ωB97X-D3(BJ) run on gas-phase oxidative addition RhCp(CO) + Si2H6 → Rh(SiH3)2Cp(CO) finished: Hirshfeld charge on the Rh in the first reactant = 0.22 e, Si-Si distance (reacting bond in the second reactant) = 2.33 Å, Si-Si Mayer bond order (reacting bond in the second reactant) = 0.95, Hirshfeld charge on the Si at the reaction site in the second reactant = 0.2 e
ωB97X-D3(BJ) run on gas-phase oxygen transfer Rh(acac) + N2O → RhO(acac) + N2, acac: acetylacetonate (remark: a ground state's spin is unsure) finished: Hirshfeld charge on the Rh in the first reactant = 0.36 e
ωB97X-D3(BJ) run on the gas-phase oxidative addition RhCl(PF3) + HCl → RhHCl2(PF3) finished: Hirshfeld charge on the Rh in the first reactant = 0.35 e, Cl-H distance (reacting bond in the second reactant) = 1.28 Å, Cl-H Mayer bond order (reacting bond in the second reactant) = 0.99, Hirshfeld charge on the Cl in the second reactant = -0.13 e
ωB97X-D3(BJ) run on gas-phase oxidative addition of H₂O to Rh(Me-amd)(CO) to give RhH(Me-amd)(OH)(CO), Me-amd: N,N'-dimethylacetamidinate finished: Hirshfeld charge on the Rh in the first reactant = 0.21 e, O-H distance (reacting bond in the second reactant) = 0.96 Å, O-H Mayer bond order (reacting bond in the second reactant) = 1.00, Hirshfeld charge on the O in the second reactant = -0.33 e
ωB97X-D3(BJ) run on vapor-phase oxidative addition reaction between Rh(acac)(CO) and NH₃ yielding RhH(acac)(NH₂)(CO), acac: acetylacetonate finished: Hirshfeld charge on the Rh in the first reactant = 0.26 e, N-H distance (reacting bond in the second reactant) = 1.01 Å, N-H Mayer bond order (reacting bond in the second reactant) = 1.00, Hirshfeld charge on the N in the second reactant = -0.33 e
ωB97X-D3(BJ) run on gas-phase oxidative addition RhCp(CO) + SiH2Cl2 → RhH(SiHCl2)Cp(CO) finished: Hirshfeld charge on the Rh in the first reactant = 0.22 e, Si-H distance (reacting bond in the second reactant) = 1.47 Å, Si-H Mayer bond order (reacting bond in the second reactant) = 0.94, Hirshfeld charge on the Si in the second reactant = 0.35 e
ωB97X-D3(BJ) run on the gas-phase oxidative addition Rh(CH2CHCH2)(CO)2 + H2 → RhH2(CH2CHCH2)(CO)2 finished: Hirshfeld charge on the Rh in the first reactant = 0.16 e, H-H distance (reacting bond in the second reactant) = 0.76 Å, H-H Mayer bond order (reacting bond in the second reactant) = 1.00
ωB97X-D3(BJ) run on NH₃ oxidative addition at the (acac)Rh fragment to form (acac)RhH(NH₂) in the gas phase, acac: acetylacetonate (remark: a ground state's spin is unsure) finished: Hirshfeld charge on the Rh in the first reactant = 0.36 e